We ran rev-vdW-DF2//r2SCAN+rVV10 on the reaction O-H* + HfCp2Cl2 → O-Hf(C5H5)2Cl* + HCl (first ligand exchange) on m-HfO2(-111) surface with mixed hydroxylation, 2.3 bridging and 2.3 terminal OH per nm² (1.31 nm² cell) (remark: not checked against measurements; the reference surface relaxed to a lower form; the surface rearranged as it relaxed) and found that its overall reaction energy, from separated reactants to separated products is -0.44 eV and its reaction energy for the lowest-energy site found, between separated reactants and separated products is -0.56 eV.
When the reaction [C5H9O2]* + HfCp(NMe2)3 → NMe2* + [C5H9O2]Hf(C5H5)(NMe2)2* (HfCp(NMe2)3 = (cyclopentadienyl)tris(dimethylamido)hafnium) at a full inhibitor layer of pivalic acid (bound by tBuCOOH → C5H9O2* + ½ H2; 3.4 per nm²) on bare copper(111) (1.48 nm² cell) is calculated with rev-vdW-DF2//r2SCAN+rVV10 (remark: not checked against measurements; a surface atom is drawn up, over an unknown barrier), the reaction energy with the products still adsorbed, referenced to the separated reactants is -0.01 eV.